Simulation summary

Ti3Ni4Ge2Sn2 (Immm); TM; N(E) within ~0.4 eV of EF: 0.712 states/eV per atom
double perovskite Sr2FeMoO6(100) surface (I4/m, no. 87), slab thickness = 5.5 Å; LDA; work function Φ: 3.12 eV